Calculations on AlGaN2 (P3m1) with GW (G₀W₀@PBE) yield a theoretical band gap of 4.06 eV.